LDA run on ZrIrGa5 (P4/mmm, #123) finished: E_form = -0.50 eV atom⁻¹